| Formula | Case | Theory | Remark | Result |
|---|---|---|---|---|
| F-terminated amorphous HfO2 (6.7 F nm⁻²) | reaction MoO2Cl2 → MoO2Cl* + Cl* (with one of the surface's O pulled off it and onto the Mo in the product's settled form), surface cell area 1.19 nm², p = 10 Pa | transition-state theory on rev-vdW-DF2//r2SCAN+rVV10 | this method missed its lab check on sticking probabilities; includes a rearrangement of the surface; one patch of a glass that a learned potential made; the slab has a lower form | Arrhenius activation energy for reaction from the adsorbed state (250 °C) 0.59 eV; log10 of the surface reaction rate constant relative to the adsorbed state, k in s⁻¹, T = 250 °C 7.2; log10 of forward reaction events per site per second at 250 °C, disregarding the reverse reaction 3.3 |
| clean TiN(100) surface | reaction PC4H10O3* → C4H8 + PH2O3* at a full inhibitor layer of butylphosphonic acid (bound by BuPO3H2 → PC4H10O3* + ½ H2; 5.6 per nm²), A = 1.78 nm² per cell | r2SCAN+rVV10 | other bonds change too; the saddle may be that of another motion | Bader partial charge on the reacting Ti atom in the transition-state structure 2.03 e; Bader partial charge on the reacting C atom in the transition-state structure -0.05 e; Bader partial charge on the reacting P atom in the transition-state structure 2.66 e |
| bare Cu(111) | reaction [C5H7O2]* + Ru(chd)(CO)3 → [C5H7O2]Ru(chd)(CO)2* + CO (Ru(chd)(CO)3 = tricarbonyl(1,3-cyclohexadiene)ruthenium) at a full inhibitor layer of acetylacetone (enol) (bound by Hacac → C5H7O2* + ½ H2; 2.7 per nm²), less one molecule per cell,, 1.48 nm² cell, gas at 10 Pa | transition-state theory on optB88-vdW//r2SCAN+rVV10 | not checked against measurements; from a constrained structure, not a true saddle; with estimated vibrations | common logarithm of the net per-site reaction rate in s⁻¹ at 150 °C, competition from other reactions ignored -6.8; common logarithm of the net per-site reaction rate in s⁻¹ at 250 °C, competition from other reactions ignored -5.3; common logarithm of the net per-site reaction rate in s⁻¹ at 350 °C, competition from other reactions ignored -4.4 |
| amorphous SiO2 with 4.1×10¹⁴ OH/cm² | reaction O-[C5H10F3Si]* + HfCl4 → O-HfCl3* + [C5H10F3Si]Cl at a full inhibitor layer of (dimethylamino)dimethyl(3,3,3-trifluoropropyl)silane (bound by SiMe2(C2H4CF3)(NMe2) + H* → SiC5H10F3* + C2H7N; 2.1 per nm²), A = 1.45 nm² per cell | ωB97M-V//r2SCAN+rVV10 | not checked against measurements; one patch of a glass that a learned potential made; the slab has a lower form | E_TS − E(separated reactants) 1.07 eV; activation energy from the adsorbed state 1.89 eV; energy change of reaction from isolated reactants to adsorbed products -0.29 eV; overall energy change of reaction from isolated reactants to isolated products 0.42 eV |
| clean tungsten (110) surface | MoO2Br2 adsorbed on a full inhibitor layer of aniline (bound by aniline → C6H6N* + ½ H2; 2.7 per nm²), A = 1.48 nm² per cell | optB88-vdW//r2SCAN+rVV10 | not checked against measurements | molecular adsorption energy, E(surface + molecule) − E(surface) − E(molecule) -1.64 eV |
| amorphous Al2O3 with 7.2×10¹⁴ OH/cm² | reaction O-H* + InCp → O-In* + CpH (InCp = (cyclopentadienyl)indium) at a full inhibitor layer of aniline (bound by aniline + OH* → C6H6N* + H2O; 4.5 per nm²), less one molecule per cell,, surface cell area 1.11 nm², p = 10 Pa | transition-state theory on rev-vdW-DF2//r2SCAN+rVV10 | not checked against measurements; one patch of a glass that a learned potential made; the slab has a lower form; with estimated vibrations | Arrhenius activation energy for reaction from the adsorbed state (250 °C) 0.87 eV; log10 of the surface reaction rate constant relative to the adsorbed state, k in s⁻¹, T = 250 °C 3.9; log k_b (base 10, backward reaction, s⁻¹) at 250 °C 0.7; decadic logarithm of the reaction probability per incident molecule at 250 °C -9.5 |
| clean ruthenium (0001) surface | HfCl4 adsorbed on a full inhibitor layer of acetone (bound by acetone → C3H5O* + ½ H2; 4.4 per nm²), surface cell area 1.57 nm², p = 10 Pa | transition-state theory on optB88-vdW//r2SCAN+rVV10 | not checked against measurements; it binds more strongly between the inhibitors; rates may be too high at low temperature; the inhibitors move aside, over an unknown barrier; with estimated vibrations | common logarithm of the fraction of sites occupied by the intact molecule at equilibrium at 250 °C, disregarding reactions -6.3 |